Calculated properties

crystal & space group & system & functional & remark & formation energy [eV] \\
\hline
La2Ag4ZnGa3 & P-4m2 & neutral Ga-on-Ag antisite (site 1 of 3), 30-atom cell, from the pure elements & r2SCAN+SOC & doubtful: it includes the strain energy of another functional's geometry & -0.72 \\
Sb2 Sc3 Te1 & P6$_{3}$/mmc & neutral Te vacancy, 48-atom supercell, elemental reference states & HSE06 & doubtful: it includes the strain energy of another functional's geometry & 4.35 \\
F5 Pd1 & C2/c & neutral F vacancy (site 3 of 3), 36-atom simulation cell, Pd-rich chemical potentials & r2SCAN+D3(BJ) & - & -0.15 \\
In3Ga4AsSb6 & P1 & neutral In vacancy (site 2 of 3), 28-atom cell, from the pure elements & r2SCAN+rVV10 & doubtful: it includes the strain energy of another functional's geometry & 2.80 \\
SrGe2 & R-3m & neutral Ge vacancy (site 2 of 2), 24-atom cell, Ge-rich & PBEsol & doubtful & 1.03 \\
Nb4GeC2Sb & P-6m2 & neutral C vacancy, 32-atom cell, from the pure elements & r2SCAN & - & 2.16 \\
Hf6C5O & C2/m & neutral C vacancy (site 2 of 3), 36-atom cell, from the pure elements & PET-OMat-S (machine-learned potential) & - & 2.19 \\
Mg2 O6 Sn3 Zn1 & Pm & neutral Mg vacancy (site 1 of 2), 24-atom supercell, elemental reference states & r2SCAN+rVV10 & doubtful: it includes the strain energy of another functional's geometry & 6.22 \\
As6 In8 P1 Sb1 & Cm & neutral In-on-As antisite (site 3 of 6), 32-atom supercell, elemental reference states & SevenNet-l3i5+D3(BJ) (machine-learned potential) & - & 1.56 \\
Sr2OTe & P4/nmm & neutral Sr vacancy (10-fold site), 32-atom cell, from the pure elements & HSE06 & - & 5.95 \\
MnPt7Ge2Bi2 & I4/mmm & neutral Mn-on-Ge antisite, 24-atom cell, from the pure elements & BEEF-vdW & doubtful: it includes the strain energy of another functional's geometry & 1.60 \\
Fe1 Pt2 Ta1 & I4/mmm & neutral Pt-on-Fe antisite, 36-atom supercell, elemental reference states & PBEsol & - & -0.41 \\